Simulation summary

compound & space group & case & method & mean ε_trans [%] \\
\hline
rhombohedral PtZr3S6Se2 & R-3m, rhombohedral & -0.8% [0001] uniaxial strain & DFT-HSE06 & 0.170 \\
rhombohedral Zr4CrN5 & R-3m, rhombohedral & +3.6% [0001] uniaxial strain & DFT-PBEsol & -0.926 \\
hexagonal YPt2Sn & P6_3/mmc, hexagonal & -3% [1-100] uniaxial strain & DFT-r2SCAN & 1.137 \\
trigonal PbMoF6 & P312, trigonal & -1.5% [0001] uniaxial strain & DFT-HSE06 & 0.898 \\
Zn7HgSe7Te & P3m1 & -2% uniaxial strain along [0001] & DFT-HSE06 & 0.531 \\
tetragonal Ti4Ir2Co4NiPtAl4 & I-42m, tetragonal & +1% [001] uniaxial strain & DFT-r2SCAN & -0.335 \\
tetragonal ordered Cd0.5Zn0.5GeAs2 & I-4, tetragonal & +1.6% [001] uniaxial strain & DFT-HSE06 & -0.515 \\
rhombohedral Y4Zn3Ga & R-3m, rhombohedral & +1.2% [1-100] uniaxial strain & DFT-r2SCAN & -0.277 \\
Ag8Li & P-3m1 & -2.25% uniaxial strain along [0001] & DFT-r2SCAN & 0.615 \\
rhombohedral ordered Sr0.5Ca0.5SO4 & R-3, rhombohedral & +0.8% [0001] uniaxial strain & DFT-HSE06 & -0.211 \\
rhombohedral TiW2Mo4Al & R3m, rhombohedral & -1% [0001] uniaxial strain & DFT-r2SCAN & 0.310 \\
tetragonal Rb2TiBrCl5 & I4mm, tetragonal & +2.25% [110] uniaxial strain & DFT-HSE06 & -0.718 \\